First-principles data

| Formula | Symmetry | Method | Anisotropic Eliashberg T_c (r2SCAN, with any spin-orbit correction) [K] |
|---|---|---|---|
| Ca3TmRh8 | R3m | anisotropic Eliashberg theory in r²SCAN | 7.1 |